DFT results

Task: estimate the TPSS result for CN (space group P63mc) (remark: doubtful: it includes the strain energy of another functional's geometry).
Answer: energy difference ΔE with respect to the Pnnm phase 1631 meV atom⁻¹

Q: What does LDA (VWN) give for tetragonal WSb2 (space group I4/mcm) (remark: doubtful: it includes the strain energy of another functional's geometry)?
A: The energy difference ΔE with respect to the Pnnm phase is -89.10 meV atom⁻¹.

Q: What does r2SCAN-L give for 1T-PdSe2 (relaxed from C2/m) (remark: doubtful: it includes the strain energy of another functional's geometry)?
A: The energy difference ΔE with respect to the Pnnm phase is -33.46 meV atom⁻¹.

Task: estimate the HSE06 result for monoclinic In2Se (space group C2/m) (remark: doubtful: it includes the strain energy of another functional's geometry).
Answer: energy difference ΔE with respect to the Pnnm phase -41.48 meV atom⁻¹